HISS predicts that a ruthenium dopant on a titanium site (RuTi) in rutile TiO$_2$ (total magnetic moment 2 μB for q = +2 and 3 μB for q = +1) (remark: a lower electronic state was found; depends on the cell's size; such values missed their lab check) has an E$_{em}$^vert (e⁻ capture, initial q = +2) of 2.54 eV.